Compound; Space group; Case; Method; Remark; Result
Fr2BaPbF6; R3; -; PBEsol; -; cell volume per atom 23.5 Å3/atom
Al2In2SnO8; C2/m; -; MS0; doubtful: it includes the strain energy of another functional's geometry; formation energy -2.33 eV atom⁻¹
Al3PAs2; P63mc; -; HSEsol; -; computed band-gap energy 2.28 eV
KCu4P3; R-3m; -; PBEsol; without LO-TO splitting; highest Γ-point phonon frequency 342 cm⁻¹
Mo3Co3Al2; R32; at 12 GPa; EAM (force field); -; cell volume per atom 13.7 Å3/atom
AuSbSe2; R-3m; -; LDA; -; formation energy 0.14 eV atom⁻¹
K4Ca2Cd2BiSb3; Fmm2; -; PBEsol; doubtful; "average high-frequency dielectric constant 9.111; direction-averaged n(0) 3.018"
Ba4Cu; Pm-3m; -; r2SCAN; without LO-TO splitting; highest Γ-point phonon frequency 108 cm⁻¹
TaAgPtPd; I-4m2; -; r2SCAN; -; "ρλ figure of merit for basal-plane transport 8.959 10⁻¹⁶ Ω m²; ρ_0λ along c 36.66 10⁻¹⁶ Ω m²"
ilmenite-type SnTiO3; R-3; -; PBEsol; doubtful; "lattice thermal conductivity at room temperature, averaged over x, y and z 7.431 W/(m·K); Tr(κ_L)/3 at room temperature with zero isotopic mass variance 7.502 W/(m·K)"
MgCO3; P321; -2% uniaxial strain along [0001]; GW (G0W0@r²SCAN); -; computed band-gap energy 8.53 eV
NbWCr2; Fm-3m; on the lattice of VWCr2; LDA; -; "DOS near E_F (about ±0.2 eV) 0.593 states/eV per atom; Fermi-surface average of v_F 5.474 10⁵ m/s; maximum local spin moment 0.000 μ_B"
Ga3BiSe4Te2; Cm; -; r²SCAN+rVV10; -; formation energy -0.43 eV atom⁻¹
TiHf2NbC4; Pmm2; -; PBEsol; -; Debye temperature Θ_D from the average sound velocity 651.2 K
Mn3ZnS2Te2; Pm; +3.6% shear strain between [001] and [010]; BLYP+U; -; maximum local spin moment 4.556 μ_B
TaRhSn; F-43m; +3% biaxial strain in the (001) plane; HSE06; -; computed direct band gap 1.702 eV
Cu2CdSiTeS3; Cm; -; MACE-MPA-0+D3(BJ) (machine-learned potential); -; bulk modulus B 69 GPa
RbNa2SbO4; I-42m; -; PBEsol; -; cell volume per atom 17.0 Å3/atom
ZnPtSn; F-43m; -; PBEsol; -; formation energy -0.45 eV atom⁻¹
Cu2CdGeS2Se2; Fmm2; -; PBEsol; -; Debye temperature Θ_D from the average sound velocity 271.1 K
LiHfPtIn; F-43m; on the lattice of LiHfPtAl; TASK; -; computed band-gap energy 1.66 eV
Ge4S7O; Cm; -; r²SCAN+rVV10; -; electron band mass 0.41 m₀
WAs; P4/nmm; -; r2SCAN; -; computed band-gap energy 0.00 eV
Ga2AlP2As; I-4m2; at 2 GPa; B3PW91; -; computed direct band gap 2.699 eV